First-principles data

r2SCAN on r2SCAN+rVV10 geometries run on densified amorphous SiO2, one CH4 molecule, at one cell's lowest site, centred 2.68 Å from the nearest atom of the undisturbed glass, closest contact H to O 2.35 Å (remark: not checked against measurements; the glass is a bond-switching model) finished: incorporation energy E_inc (free-gas reference, negative means bound) = 0.36 eV
r2SCAN+rVV10 run on hydroxylated rutile SnO2(110) (4.7 terminal OH nm⁻², 4.7 bridging OH nm⁻²), reaction OH* + CF3COOH → O2CCF3* + H2O (surface group's replacement), 1.29 nm² surface cell (remark: sensitive to the slab's thickness) finished: r(Sn-O), bond formed, in the product geometry = 2.09 Å
RPBE run on undercoordinated Si atom with a dangling bond and bonds to one Ge and two Si near the interface of nitrogen-incorporated SiO2 on Si0.75Ge0.25(110) constrained in plane to the Si lattice, 0.9 Å into the Si0.75Ge0.25 from interface 2, total charge 0, reaction: Si• + H2 → Si-H + H (remark: one path at one site in one model; the released atom ends up bonded, not free; the same calculation in HSE06 missed its lab check) finished: forward energy barrier = 0.92 eV, reverse energy barrier = 0.48 eV, reaction energy (negative = exothermic) = 0.44 eV
rev-vdW-DF2 run on isolated Ni adatom on the bare MgO(100) surface, no chemical reaction with the support (remark: the same calculation in r2SCAN+rVV10 missed its lab check; the program warned about an electronic state) finished: atomic binding energy to the surface, referenced to the atom in vacuum (positive if bound) = 1.80 eV
harmonic transition-state theory on r2SCAN+rVV10//rev-vdW-DF2 run on loss of one H atom from adsorbed NH2N to the W(110) surface, leaving NHN* and H* (remark: the same calculation in rev-vdW-DF2 missed its lab check on barriers) finished: log10 k_fwd (s⁻¹) at 200 °C = 2.6, log10 k_fwd (s⁻¹) at 300 °C = 4.5, log10 k_fwd (s⁻¹) at 400 °C = 5.8, log10 kb (s⁻¹ per site, unit coverages) at 300 °C = -3.8
transition-state theory with Eckart tunneling on ωB97M-V//ωB97X-D3(BJ) run on gas-phase reaction MoH2Cp2 + B(OH)(OSiH3)2 → MoH(OB(OSiH3)2)Cp2 + H2, second reactant: a molecular model of boron's hydroxyl; surface modeled: silica (remark: not checked against measurements) finished: log10 of the fraction of collisions leading to reaction at 100 °C (high-pressure limit) = -29.3, log10 of the fraction of collisions leading to reaction at 200 °C (high-pressure limit) = -24.3, log10 of the fraction of collisions leading to reaction at 300 °C (high-pressure limit) = -21.1, log10 of the fraction of collisions leading to reaction at 400 °C (high-pressure limit) = -18.8
r2SCAN+rVV10 run on 2-atom Rh cluster on the bare RuO2(110) surface, no chemical reaction with the support (remark: this method missed its lab check; the slab's magnetism may be an artefact) finished: energy of the heaped or upright form less the flat-lying form = 2.34 eV
DFT (r2SCAN) run on amorphous InGaZnO4 quenched at 270 K/ps, O atom (bonded to 1 In, 1 Ga and 1 Zn at 1.82 to 2.04 Å), defect-free quenched configuration #3 (remark: such values missed their lab check; a learned potential made the glass) finished: electric quadrupole coupling constant C_Q of the O-17 nucleus = 5.83 MHz, quadrupole asymmetry parameter η = 0.49
scalar-relativistic r2SCAN run on single gas-phase pair of neutral Ar and Mo atoms, state: lowest found, ratio: interaction energy / unscreened nuclear repulsion energy (remark: not checked against measurements) finished: Coulomb screening function at an internuclear distance of 3.25 Å = 1.42e-05, Coulomb screening function at an internuclear distance of 3.5 Å = 4.19e-06
PBEsol on r2SCAN geometries run on an extra Al atom in amorphous CaMgSi2O6, mean over cells' lowest sites (remark: not checked against measurements; a learned potential made the glass; charge or spin leaves the guest in some cells) finished: ε(+1/0) − Ev = 3.78 eV
PBE0-D3(BJ)/SMD//B3LYP-D4 run on the aqueous cleavage of the Ge-Si bond of Ge(GeH3)2(OH)-SiH3 (a cluster model of SiGe) by water, 3 further explicit waters, in pure water, direct path with no adduct (remark: this method missed its lab check; ωB97M-V's barriers for Ge and SiGe are far above those from measured etch rates) finished: effective activation Gibbs energy at 25 °C (maximum rise above the lowest preceding minimum, reactants included) = 162.0 kJ mol⁻¹, log10 of the pseudo-first-order Eyring rate constant per bond in s⁻¹ at 25 °C in pure water = -15.6
PBE0-D3(BJ)//ωB97X-D3(BJ) run on gas-phase reaction e + SiH3(CF3) → CF3⁺ + SiH3 + 2e (remark: not checked against measurements) finished: 0 K thermochemical threshold energy = 12.49 eV
harmonic transition-state theory on RPBE//rev-vdW-DF2 run on elementary step CH2CH* + * → CH2C* + H* on tetragonal WSi2(112) with Si termination (remark: the surface itself rearranges; the barrier may be too low, as DFT didn't follow the whole path) finished: log10 kb (s⁻¹ per site, unit coverages) at 300 °C = 3.9
hybrid DFT (HSE06) run on oxygen interstitial (O_i) in a-In-Ga-Zn-O with In:Ga:Zn = 4:1:1, site relaxing to a peroxide at q = 0, first O: d(O–In) = 2.16, 2.18 Å, second O: d(O–Zn) = 2.07 Å, d(O–In) = 2.32, 2.40 Å (remark: a learned potential made the glass; not checked against measurements, and a related check on crystals missed; a single hole may be bound too weakly; one site in one model) finished: Ec − ε(0/−1) = 0.49 eV, Ec − ε(−1/−2) = 1.34 eV, ε(0/−1) − Ev = 1.87 eV, ε(−1/−2) − Ev = 1.02 eV
r2SCAN+rVV10 run on clean, distorted cubic TaN(100) surface, surface Ta atom (bonded to H and 4 N, and to Si of the adsorbate; 0.6 Å below the adsorbate-free surface's top heavy atom) beside reacted SiH3(NiPr2) (split into C6H16NSi (on N and Ta) and H (on Ta)), surface concentration Γ = 0.65 nm⁻² (remark: the thin slab distorts; the surface is metastable, as it has a lower form; other products may be lower) finished: bond length d(Ta-H) = 1.86 Å, length of the shortest tantalum–nitrogen bond = 2.22 Å, length of the longest tantalum–nitrogen bond = 2.32 Å, Ta–Si bond length to the adsorbate = 2.57 Å
r2SCAN+rVV10 run on GaN with 4.17% cation-site La doping in the layered-hexagonal (h-BN-type) phase, layers held planar, relaxed lattice parameters and positions (zero stress), one Ga46La2N48 SQS, no configurational averaging finished: V per cation = 22.99 Å³, c/a axial ratio = 1.426
hybrid DFT (HSE06) run on O2-substituted 1T-HfS2 single layer, O2 on the S sublattice, free-standing (remark: the same atoms are lower as another defect; a charge is only barely stable; such values missed their lab check) finished: ε(+2/0) − Ev = 0.02 eV, Ec − ε(+2/0) = 2.16 eV, Fermi-level position of the +2/0 charge-state transition, with the vacuum level as zero = -7.03 eV
transition-state theory on optB88-vdW//r2SCAN+rVV10 run on a-Si3N4 with 4.3 NH2/nm² and 4.3 NH/nm², reaction BuSH → SBu* + H* (by S-H scission, opening one of the surface's Si-N bonds; BuSH = butanethiol), 10 Pa gas pressure, 1.16 nm² cell (remark: r2SCAN+rVV10 missed its lab check on sticking probabilities; its edge-sharing tetrahedra may be unusually reactive; one patch of a glass that a learned potential made; the slab has a lower form; with estimated vibrations) finished: log k (base 10, k in s⁻¹) for the surface reaction from the adsorbed state at 250 °C = 4.0
scalar-relativistic MP2 run on single gas-phase pair of neutral Sn and Ir atoms, lowest-energy state found, with respect to the isolated atoms (remark: not checked against measurements) finished: interatomic potential at 0.9 Å = 480.7 eV, interatomic potential at 1 Å = 304.2 eV
r2SCAN on HSE06 geometries run on diamond cubic Si (space group Fd-3m), interstitial F next to interstitial O, charge 0, spin 1/2, about Cs symmetry, nucleus: Si with 3 Si at 2.31 to 2.33 Å and 1 F at 2.40 Å, with the most spin (remark: this charge is never the stable one) finished: integrated spin magnetization in the atom's Voronoi volume = 0.365 electrons
HSE06 on r2SCAN geometries run on amorphous indium gallium zinc oxide with an atomic ratio of In:Ga:Zn = 1:3:2, O atom (bonded to 1 In, 1 Ga and 1 Zn at 1.85 to 2.14 Å), defect-free quenched configuration #1 (remark: such values missed their lab check; a learned potential made the glass) finished: electric quadrupole coupling constant C_Q of the O-17 nucleus = 4.93 MHz
harmonic transition-state theory on rev-vdW-DF2 run on the reaction Al(Me-amd)Cl* → Al(Me-amd)* + Cl* on Al/Co-terminated CoAl(110), Me-amd: N,N'-dimethylacetamidinate (remark: this method missed its lab check on barriers) finished: log10 k_fwd (s⁻¹) at 200 °C = 11.2, log10 k_fwd (s⁻¹) at 300 °C = 11.5, log10 k_fwd (s⁻¹) at 400 °C = 11.7, log10 kb (s⁻¹ per site, unit coverages) at 300 °C = 10.1
optB88-vdW//rev-vdW-DF2 run on reaction MoO2Br2(g) + 5 SiH2I2(g) → MoSi2(s) + SiBr2(g) + 2 SiO(g) + 5 H2(g) + 5 I2(g) (remark: this method missed its lab check, putting depositions too far uphill) finished: ΔEel for the reaction = 8.39 eV, reaction free energy ΔG(T = 200 °C, pi = 1 bar for each gas) = 4.25 eV, reaction free energy ΔG(T = 300 °C, pi = 1 bar for each gas) = 3.46 eV, reaction free energy ΔG(T = 400 °C, pi = 1 bar for each gas) = 2.67 eV
PBEsol ΔSCF on r2SCAN+rVV10 geometries run on pristine C54 TiSi2(001), N atom (in N2; bonded to N) of reacted N2O (split into N2 (on Ti) and O (on Si and Ti)), surface concentration Γ = 0.64 nm⁻² (remark: its lab check passed, but had no case like this; the thin slab distorts; the surface is metastable, as it has a lower form; other products may be lower) finished: BE(N 1s) relative to the Fermi edge with single-line experimental calibration = 398.85 eV